DFT results

Formula; Symmetry; Method; Result
Zr2Mo3Co; P63/mmc; DFT-r2SCAN; "mean atoms-in-molecules (AIM) basin volume for Zr 14.7 Å^3; mean atoms-in-molecules (AIM) basin volume for Mo 19.2 Å^3; mean atoms-in-molecules (AIM) basin volume for Co 16.1 Å^3"
CaMg2Zn; Cmcm; DFT-r2SCAN; "R(450 nm) 81 %; R(550 nm) 78 %; R(633 nm) 73 %; R(650 nm) 72 %"
CsRbVS3; C2/m; r2SCAN+rVV10; ΔHf -1.42 eV per atom
La2Ag6Zn; P-3m1; DFT-r2SCAN; "minimum silver–zinc bond distance d_min 2.71 Å; minimum lanthanum–silver bond distance d_min 3.22 Å"
rhombohedral LiB₂AsO₆; R3̄; r2SCAN shifted to the HSE06 gap; "ordinary refractive index at 589 nm 1.82; refractive index along the c axis at 589 nm 1.70"
C17H12Br2N4O2S; P-1; r2SCAN+rVV10; volume 11.2 Å3/atom
HfIn2; Cmcm; DFT-r2SCAN; "wavelength of the dip in reflectivity 660 nm; minimum reflectance of the dip 53 %"
orthorhombic Gd₂AuGe; Amm2; DFT-r2SCAN; "worst-axis ρ0λ 38.7 ×10⁻¹⁶ Ω m²; charge-current spin polarization Pj 32 %"
tetragonal Zr₈Zn; I4/mmm; DFT-r2SCAN; "real part of the dielectric constant at a wavelength of 633 nm -7.5; imaginary part of the dielectric constant at a wavelength of 633 nm 19"
K3IrBr6; P21/c; r2SCAN+rVV10; "⟨q_Bader⟩(K) 0.84 e; ⟨q_Bader⟩(Ir) 0.74 e; ⟨q_Bader⟩(Br) -0.55 e"
monoclinic Pb₅MgTi₂Nb₂O₁₅; Cm; DFT-r2SCAN; volume 13.2 Å3/atom
orthorhombic Ca₅Au₂Ge₂; Cmce; DFT-r2SCAN; "optical absorption per unit volume of a small spherical particle in water between 400 and 700 nm 20 μm²/μm³; optical absorption per unit volume of a small spherical particle in water between 700 and 1350 nm 11 μm²/μm³"